First-principles data

ZnMnTeO6 (P-31c), at 300 K / r2SCAN+U / size of cubic forces relative to harmonic forces in per cent for classical thermal motion 12 / 100 × τ_4ph⁻¹/τ_total⁻¹ for heat-carrying modes 10 / tunnelling contribution as a percentage of thermal conductivity 3
CaGe2O5 (P-1) / r2SCAN / one-dimensional r.m.s. amplitude of vibration of calcium atoms at 298 K 0.083 Å / one-dimensional r.m.s. amplitude of vibration of germanium atoms at 298 K 0.058 Å / one-dimensional r.m.s. amplitude of vibration of oxygen atoms at 298 K 0.077 Å
V(C4O4)F·2H2O (P21/c) / HSE06 / optical dielectric constant 2.97 / RI 1.72 / birefringence magnitude 0.427 / sub-gap reflectivity R 0.071 / high-frequency polarizability α∞ 15.1 Å³ per formula unit
ordered Hg0.25Cd0.75Te (P-43m), Te 3d core-level photoemission, reference: NiTe2, in space group 164 / r2SCAN / binding energy relative to the valence band maximum 572.10 eV / chemical shift of the core level -0.52 eV / core-level shift in the initial-state approximation -1.31 eV / screening contribution to the core-level shift 0.79 eV
YPd2Ga (Pnma) / r2SCAN / one-dimensional r.m.s. amplitude of vibration of yttrium atoms at 0 K 0.043 Å / one-dimensional r.m.s. amplitude of vibration of palladium atoms at 0 K 0.040 Å / one-dimensional r.m.s. amplitude of vibration of gallium atoms at 0 K 0.041 Å
TaVO4 (C2/m), at 600 K / r2SCAN+U / wavenumber below which vibrational modes carry 50% of the heat current 68 1/cm / wavenumber below which vibrational modes carry 90% of the heat current 274 1/cm
Ho3Au3Sb4 (I-43d), at 600 K / r2SCAN / median mean free path Λ of thermal energy carriers 20 nm / thermal-conductivity-weighted median phonon group velocity 1.8 km s⁻¹ / thermal-conductivity-weighted median phonon lifetime 11 ps
scheelite-type KRuO4 / HSE06 / optical dielectric constant 2.83 / RI 1.68 / birefringence magnitude 0.029 / sub-gap reflectivity R 0.065 / high-frequency polarizability α∞ 9.12 Å³ per formula unit
Zr6ON (R32) / r2SCAN / ħω_ph at 50% of cumulative ρ(77 K) 18 meV
CH3NH3F (R3m) / r2SCAN+rVV10 / maximum phonon frequency 3132 1/cm / ⟨ωph⟩ 1323 1/cm / Debye temperature from the mean lattice vibrational frequency 2538 K / largest gap in the vibrational density of states (VDOS) 1143 1/cm / ZPVE 246.0 meV per atom / specific heat at constant volume at 298 K 1.56 J g⁻¹ K⁻¹
RuP3 (P-1) / r2SCAN+SOC (remark: The undoped crystal's own electrons and holes change the coefficient by 10 μV/K or more up to 10¹⁸ per cm³ at 900 K, and the second set's often at heavier doping and lower temperature too. Those values hang on the gap, and on giving electrons and holes the same relaxation time. r2SCAN usually makes a gap too narrow. HSE06 gives these bands a gap of 1.91 eV) / intrinsic Seebeck coefficient at 600 K -443 μV/K / intrinsic Seebeck coefficient at 900 K -292 μV/K
KBe2(BO3)F2 (R32) / r2SCAN / formation energy per atom -3.04 eV/atom